DFT results

According to harmonic transition-state theory on r2SCAN+rVV10//rev-vdW-DF2, the splitting of N2H4* into 2 NH2* on the ruthenium (0001) facet bearing an acetylacetonate (acac) adlayer of 1.9 ligands per nm² (1.59 nm² cell, acac: acetylacetonate) (remark: the same calculation in rev-vdW-DF2 missed its lab check on clean surfaces' barriers; any barrier to entering the layer is left out) has a log10 of the reactive sticking coefficient at 300 °C, neglecting site blocking by the layer of 0.0.